Calculations on the Os interstitial in silicon (in its lowest form at each charge) with hybrid DFT (HSE06) (remark: a charge isn't stable at this strain) yield a transition level above the valence band top at -2% biaxial strain in the (001) plane in the most favourable orientation (0/-1) of 0.968 eV, a transition level above the valence band top at +2% biaxial strain in the (001) plane in the most favourable orientation (0/-1) of 0.962 eV, a transition level above the valence band top at -1% strain under uniaxial stress along [110] in the most favourable orientation (0/-1) of 1.040 eV and a transition level above the valence band top at +1% strain under uniaxial stress along [110] in the most favourable orientation (0/-1) of 1.088 eV.